anatase titanium dioxide, Clᵢ migration, q = +1 / HSE06 (remark: this method missed its lab check) / migration barrier (within the (0 0 1) plane) 0.96 eV
niobium (Nb), germanium–vacancy pair moving on the niobium sublattice / r²SCAN / migration barrier (in all three dimensions) 0.77 eV / top of the highest hop in which the guest moves 0.77 eV / activation energy of diffusion 3.12 eV / vacancy formation energy 2.82 eV / solute-vacancy binding energy (positive if they attract) 0.47 eV
4H-silicon carbide, Nᵢ migration, q = 0, unpaired electrons: 1 / RPA+ on HSE06's orbitals (remark: The program warned of lost_moment; this method missed its lab check) / migration barrier (within the (0 0 1) plane) 2.44 eV
β-silicon nitride, Auᵢ migration, q = +1 / r²SCAN (remark: this method missed its lab check) / migration barrier (along [0 0 1]) 0.21 eV
monoclinic hafnium oxide, Cuᵢ migration, q = +2, unpaired electrons: 1 / RPA+ on HSE06's orbitals (remark: this method missed its lab check) / migration barrier (in all three dimensions) 3.32 eV
orthorhombic disilicon dinitride oxide, Hᵢ migration, q = -1 / r²SCAN / migration barrier (along [0 1 0]) 0.92 eV / upper bound on the migration barrier (within the (1 0 0) plane) 1.00 eV / upper bound on the migration barrier (in all three dimensions) 2.49 eV
magnesium oxide (MgO), aluminum–vacancy pair moving on the magnesium sublattice, q = -1 / HSE06 (remark: this method missed its lab check) / migration barrier (in all three dimensions) 2.18 eV
corundum alumina, Ptᵢ migration, q = +2, unpaired electrons: 2 / r²SCAN (remark: If the spin changes on the way, to 0 unpaired electrons, the barrier in r2SCAN could be as low as 1.50 eV; If the spin changes on the way, to 0 unpaired electrons, the barrier in HSE06 could be as low as 1.47 eV) / migration barrier (in all three dimensions) 2.58 eV
ZnS, B migration by the interstitial mechanism, zinc-blende, charge +3 / HSE06 (remark: this method missed its lab check) / migration barrier (in all three dimensions) 1.30 eV
bixbyite indium oxide, migration of the oxygen vacancy, ion charge: -2, path: the easiest / HSE06 on a learned potential's paths / migration barrier 0.81 eV
rhombohedral yttrium oxyfluoride, Crᵢ migration, q = +3, unpaired electrons: 3 / r²SCAN (remark: r2SCAN's barrier changed by +0.56 eV from the smaller supercell to the larger, so it may not be converged in the cell's size; In r2SCAN the search met a form with two or more host atoms on other elements' sites, 2.6 eV under the path's top) / migration barrier (within the (0 0 1) plane) 3.35 eV / upper bound on the migration barrier (in all three dimensions) 4.20 eV
ordered zinc blende InGaAs₂, Ruᵢ migration, q = +1, unpaired electrons: 1 / HSE06 (remark: The search reached its limit of time before it had tried every likely hop, so a lower path is likelier than usual) / migration barrier (within the (0 0 1) plane) 0.57 eV